- monoclinic Pb6Se3STe2 in C2, monoclinic: hybrid DFT (HSE06) mean bond length at the S site for 6-fold coordination 3.044 Å, mean bond length at the Se site for 6-fold coordination 3.114 Å
- orthorhombic Sn2PbCaTe2S2 in Imma, orthorhombic: DFT (r2SCAN) mean bond length at the S site for 6-fold coordination 3.092 Å
- orthorhombic Pb4SrSe4S in Immm, orthorhombic: hybrid DFT (HSE06) mean bond length at the S site for 6-fold coordination 3.039 Å
- orthorhombic Ca2Sr2SO3 in Imm2, orthorhombic: hybrid DFT (HSE06) mean bond length at the S site for 6-fold coordination 2.714 Å
- Pb4Cd2TeSSe4 in C2: hybrid DFT (HSE06) mean bond length at the S site for 6-fold coordination 2.947 Å, mean bond length at the Te site for 6-fold coordination 3.144 Å
- monoclinic In5GeSe3S in Cm, monoclinic: DFT (r2SCAN) mean bond length at the S site for 6-fold coordination 2.858 Å, mean bond length at the Se site for 6-fold coordination 2.915 Å
- orthorhombic CdPb4Te3S2 in Imm2, orthorhombic: hybrid DFT (HSE06) mean bond length at the S site for 6-fold coordination 3.041 Å
- orthorhombic Pb4SrSe2S3 in Immm, orthorhombic: hybrid DFT (HSE06) mean bond length at the S site for 6-fold coordination 3.017 Å
- monoclinic Sn2Pb6Te3S5 in Cm, monoclinic: DFT (r2SCAN) mean bond length at the S site for 6-fold coordination 3.069 Å, mean bond length at the Te site for 6-fold coordination 3.250 Å
- monoclinic Sr6TeS4Se in C2/m, monoclinic: hybrid DFT (HSE06) mean bond length at the S site for 6-fold coordination 3.066 Å, mean bond length at the Te site for 6-fold coordination 3.215 Å